Bi4S3OTe2 (space group C222) was studied in PBEsol (remark: doubtful: the cell and its end members may not have kept one structure), where its energy of mixing from Bi2O2Te and Bi2S2Te in the I4/mmm structure equals 69.32 meV/atom.
Within PBEsol+D3(BJ), Bi4SO3Te2 (space group C222) (remark: doubtful: it includes the strain energy of another functional's geometry) is found to have an energy of mixing from Bi2O2Te and Bi2S2Te in the I4/mmm structure of 93.86 meV/atom.